Computed values

| compound | symmetry | system | functional | median lifetime of phonons carrying heat along the best-conducting direction [ps] |
|---|---|---|---|---|
| orthorhombic SrB2O4 | Pbcn, no. 60 | 300 K | r2SCAN meta-GGA | 1.2 |